Calculated properties

| Formula | Theory | Largest atomic moment [μB] | Magnetisation [T] | Size of the spin polarisation at Fermi level [%] | Lead of parallel spins over the best other order [meV per magnetic atom] |
|---|---|---|---|---|---|
| B2 cobalt aluminide | r2SCAN | 0.59 | 0.00 | 0.00 | -21.2 |